{"compound": "trigonal tantalum tungsten molybdenum nitride TaW₂MoN₄", "space_group": "P3m1, no. 156", "system": "neutral vacant Mo site, 32-atom cell", "method": "PBEsol", "mean radial shift ⟨Δr⟩ of the defect's first neighbours (negative if inward) [Å]": 0.053, "displacement d_max of the most displaced host atom [Å]": 0.182}
{"compound": "monoclinic aluminum gallium oxide Al₃GaO₆", "space_group": "Cm, no. 8", "system": "neutral vacant O site (site 2 of 6), 40-atom cell", "method": "r2SCAN", "mean radial shift ⟨Δr⟩ of the defect's first neighbours (negative if inward) [Å]": -0.058, "displacement d_max of the most displaced host atom [Å]": 0.145}
{"compound": "Cs2ClI", "space_group": "R-3m", "system": "neutral I-on-Cl antisite, 28-atom cell", "method": "LDA", "mean radial shift ⟨Δr⟩ of the defect's first neighbours (negative if inward) [Å]": 0.227, "displacement d_max of the most displaced host atom [Å]": 0.250}
{"compound": "tetragonal GeS₂ (germanium disulphide)", "space_group": "P4₂/nmc, no. 137", "system": "neutral vacant Ge site, 24-atom cell", "method": "PBE+D3(BJ)", "mean radial shift ⟨Δr⟩ of the defect's first neighbours (negative if inward) [Å]": -0.306, "displacement d_max of the most displaced host atom [Å]": 1.712}